We ran rev-vdW-DF2 on H abstraction from Rh(acac)3* by the Rh(100) surface to form Rh(CH3C(O)CHC(CH2)O)(acac)2* and H* (acac: acetylacetonate) (remark: this method missed its lab check) and found that its reaction barrier measured from the adsorbed reactant is 0.38 eV and its transition-state level on the energy profile, with the gas-phase reactant as zero is -2.48 eV.